First-principles data

Q: What does PBEsol on HSE06 geometries give for In on Hf's site next to Ta on Hf's site in monoclinic HfO2 (P21/c) (charge +1, spin 1/2, about C1 symmetry)?
A: The integrated spin density summed over all Hf sites is -0.04 electrons, the integrated spin density summed over all In sites is 0.00 electrons, the integrated spin density summed over all O sites is 1.05 electrons and the integrated spin density summed over all Ta sites is 0.00 electrons.

Q: What does r2SCAN on HSE06 geometries give for Y substituting for Hf paired with a vacancy on the O sublattice in HZO (HfZrO4) (#7) (spin-1/2 center of approximate C1 symmetry in the 0 charge state, on the O site bonded to 2 Hf and 1 Zr (mean bond length 2.11 Å), polar o-phase, Hf and Zr ordered on alternate (001) planes)?
A: The integrated spin density summed over all Hf sites is 0.15 electrons, the integrated spin density summed over all O sites is 0.34 electrons, the integrated spin density summed over all Y sites is 0.19 electrons and the integrated spin density summed over all Zr sites is 0.31 electrons.